First-principles data

Task: estimate the transition-state theory on r2SCAN+rVV10 result for the reaction Ru(cymene)(chd) → Ru(cymene)* + chd* (Ru(cymene)(chd) = (1,3-cyclohexadiene)(p-cymene)ruthenium) at a full inhibitor layer of butanethiol (bound by BuSH → C4H9S* + ½ H2; 5.6 per nm²) on clean TiN(100) (cell footprint 1.78 nm², gas pressure set to 10 Pa) (remark: not checked against measurements; a structure isn't fully relaxed; a surface atom is drawn up, over an unknown barrier; from a constrained structure, not a true saddle; its electronic state is in doubt; the inhibitors move aside, over an unknown barrier; the reference layer relaxed to a lower form; the top may be a constrained point on the way into the layer; with estimated vibrations).
Answer: log10 of the prefactor of the reaction from the adsorbed state in s⁻¹ at 250 °C 12.6 and lg(k/s⁻¹) for the reaction starting from the adsorbed state, 250 °C -70.4

Q: What does transition-state theory on r2SCAN+rVV10 give for the reaction O-H* + MoO2Cl2 → O-MoO2Cl* + HCl at a full inhibitor layer of butanethiol (bound by BuSH + OH* → C4H9S* + H2O; 3.8 per nm²), less one molecule per cell, on (-111) facet of monoclinic HfO2 bearing 2.3 terminal and 2.3 bridging hydroxyl (OH) groups per square nanometer (cell footprint 1.31 nm², gas pressure set to 10 Pa) (remark: not checked against measurements; from a constrained structure, not a true saddle; with estimated vibrations)?
A: The activation energy of the reaction from the adsorbed state, from the local Arrhenius slope at 400 °C is 1.07 eV, the log10 of the prefactor of the reaction from the adsorbed state in s⁻¹ at 400 °C is 13.0, the lg(k/s⁻¹) for the reaction starting from the adsorbed state, 400 °C is 5.0 and the log10 of the reaction probability per surface collision at 400 °C is -1.5.